[HSEsol] TiRu3Al2 in P4/mmm, neutral Ru-on-Al antisite, 24-atom cell: near-Fermi-level density of states (DOS, window half-width ≈ 0.4 eV) = 0.389 states/eV per atom
[PBEsol] Y2CoNi3Si3Ge in P-4m2, tetragonal: near-Fermi-level density of states (DOS, window half-width ≈ 0.4 eV) = 0.553 states/eV per atom, spin polarization near the Fermi level = 0.59 %, largest local magnetic moment (spin contribution) = 0.269 μ_B, alloy formation enthalpy from the P-4m2 parent compounds Y2CoNi3Ge4 and Y2CoNi3Si4 = 8.760 meV atom⁻¹
[HISS] Sc6GeTe3S2 in C2, monoclinic: near-Fermi-level density of states (DOS, window half-width ≈ 0.4 eV) = 0.369 states/eV per atom, alloy formation enthalpy from the C2/m parent compounds Sc6GeS5 and Sc6GeTe5 = 56.76 meV atom⁻¹
[AM05] Mg4PdAg2 in R-3m, rhombohedral, Hg replacing Ag, 1 in 8: near-Fermi-level density of states (DOS, window half-width ≈ 0.4 eV) = 0.323 states/eV per atom
[PBEsol] MoW2Ni3P3 in Amm2, orthorhombic: near-Fermi-level density of states (DOS, window half-width ≈ 0.4 eV) = 0.610 states/eV per atom, alloy formation enthalpy from the P-62m parent compounds WNiP and MoNiP = -2.302 meV atom⁻¹
[r2SCAN] Au3Ag12Cu in P4/mmm, tetragonal, Hg replacing Au (site 1 of 2), 1 in 6: near-Fermi-level density of states (DOS, window half-width ≈ 0.4 eV) = 0.270 states/eV per atom
[rVV10] Mo2V2Se7Te in Cm, monoclinic: near-Fermi-level density of states (DOS, window half-width ≈ 0.4 eV) = 0.265 states/eV per atom, spin polarization near the Fermi level = -24.11 %, largest local magnetic moment (spin contribution) = 0.928 μ_B
[r2SCAN] VMn2Zn in P4/mmm, tetragonal (remark: doubtful): near-Fermi-level density of states (DOS, window half-width ≈ 0.4 eV) = 0.453 states/eV per atom, spin polarization near the Fermi level = -1.19 %, largest local magnetic moment (spin contribution) = 3.491 μ_B
[r2SCAN] Zr6Co4AgAu in I4/mmm, tetragonal (remark: doubtful: the cells may be in different spin or electronic states, so their differences needn't come from the stated change): near-Fermi-level density of states (DOS, window half-width ≈ 0.4 eV) = 1.090 states/eV per atom
[HSE03] SrAg2GeSi in I4mm, tetragonal: near-Fermi-level density of states (DOS, window half-width ≈ 0.4 eV) = 0.281 states/eV per atom
[HISS] Sc3SeS2 in Immm, neutral Se vacancy, 30-atom cell: near-Fermi-level density of states (DOS, window half-width ≈ 0.4 eV) = 0.443 states/eV per atom
[r2SCAN] Sc2MnPd9 in P4/mmm, tetragonal, neutral Mn on the Pd site (site 1 of 4), 24-atom cell: near-Fermi-level density of states (DOS, window half-width ≈ 0.4 eV) = 0.535 states/eV per atom, spin polarization near the Fermi level = 2.53 %, net spin magnetic moment per cell = 14.13 μ_B, largest local magnetic moment (spin contribution) = 4.265 μ_B